Simulation summary

Within DFT-r2SCAN, HfScCu in I4mm (remark: doubtful) is found to have a basal-plane ρe-ph at 300 K of 118.1 uOhm cm, a c-axis ρe-ph at 300 K of 289.7 uOhm cm, an electron-phonon coupling constant λ of 1.613 and an electronic mean free path at T = 300 K of 0.822 nm.
Within DFT-r2SCAN, Au1 Hf1 Ti1 in P-3m1 (remark: doubtful) is found to have a basal-plane ρe-ph at 300 K of 111.8 uOhm cm, a c-axis ρe-ph at 300 K of 119.5 uOhm cm, an electron-phonon coupling constant λ of 1.188 and an electronic mean free path at T = 300 K of 1.336 nm.
Ag2 In1 Y3 in P4/mmm was studied in DFT-r2SCAN, where its basal-plane ρe-ph at 300 K equals 36.44 uOhm cm, its c-axis ρe-ph at 300 K equals 45.21 uOhm cm, its electron-phonon coupling constant λ equals 0.394 and its electronic mean free path at T = 300 K equals 4.475 nm.
Ge1 Ir2 La1 Si1 in I4mm was studied in DFT-r2SCAN, where its basal-plane ρe-ph at 300 K equals 29.05 uOhm cm, its c-axis ρe-ph at 300 K equals 9.579 uOhm cm, its electron-phonon coupling constant λ equals 0.249 and its electronic mean free path at T = 300 K equals 11.63 nm.
ordered Ti₂In₀.₅Al₀.₅C in P-6m2 was studied in DFT-r2SCAN, where its basal-plane ρe-ph at 300 K equals 8.640 uOhm cm, its c-axis ρe-ph at 300 K equals 46.61 uOhm cm, its electron-phonon coupling constant λ equals 0.146 and its electronic mean free path at T = 300 K equals 16.82 nm.
C1 N2 Ta6 in P-31m was studied in DFT-r2SCAN, where its basal-plane ρe-ph at 300 K equals 34.70 uOhm cm, its c-axis ρe-ph at 300 K equals 19.53 uOhm cm, its electron-phonon coupling constant λ equals 0.370 and its electronic mean free path at T = 300 K equals 6.614 nm.
N4 Zn1 Zr3 in I4/mmm was studied in DFT-r2SCAN, where its basal-plane ρe-ph at 300 K equals 25.38 uOhm cm, its c-axis ρe-ph at 300 K equals 69.37 uOhm cm, its electron-phonon coupling constant λ equals 0.818 and its electronic mean free path at T = 300 K equals 4.178 nm.
C1 O1 Zr2 in R3m was studied in DFT-r2SCAN (remark: doubtful), where its basal-plane ρe-ph at 300 K equals 33.29 uOhm cm, its c-axis ρe-ph at 300 K equals 75.02 uOhm cm, its electron-phonon coupling constant λ equals 0.187 and its electronic mean free path at T = 300 K equals 11.75 nm.
Within DFT-r2SCAN, Cu1 Ge2 Si1 Sr1 in I4mm is found to have a basal-plane ρe-ph at 300 K of 10.67 uOhm cm, a c-axis ρe-ph at 300 K of 75.08 uOhm cm, an electron-phonon coupling constant λ of 0.427 and an electronic mean free path at T = 300 K of 14.12 nm.
Al8 Cu1 Ru1 W2 in P312 was studied in DFT-r2SCAN (remark: doubtful), where its basal-plane ρe-ph at 300 K equals 199.4 uOhm cm, its c-axis ρe-ph at 300 K equals 266.1 uOhm cm, its electron-phonon coupling constant λ equals 1.616 and its electronic mean free path at T = 300 K equals 0.994 nm.
fluorite-type CoSi₂ in Fm-3m (+2% biaxial strain in the (001) plane) was studied in DFT-PBEsol, where its basal-plane ρe-ph at 300 K equals 9.704 uOhm cm, its c-axis ρe-ph at 300 K equals 10.51 uOhm cm, its electron-phonon coupling constant λ equals 0.401 and its electronic mean free path at T = 300 K equals 9.999 nm. Experiment gives unstrained CoSi2 (Fm-3m) a resistivity of 15 μΩ cm (single crystal, 298 K, high residual resistivity from defects) and a resistivity of 17.25 μΩ cm.
Ir1 Ru1 in P3m1 was studied in DFT-PBEsol, where its basal-plane ρe-ph at 300 K equals 6.564 uOhm cm, its c-axis ρe-ph at 300 K equals 11.79 uOhm cm, its electron-phonon coupling constant λ equals 0.484 and its electronic mean free path at T = 300 K equals 6.709 nm.